Computed values

- monoclinic BHf₄Te₅ (#12): r²SCAN+rVV10 calculated band gap 0.00 eV
- tetragonal CoLa₂RaS₅ (#140): HSE06 calculated band gap 2.49 eV
- trigonal BiCl₆KMn (#163): HSE06 calculated band gap 4.74 eV
- La2Cu3ZnGe4 (P-4m2): r²SCAN calculated band gap 0.00 eV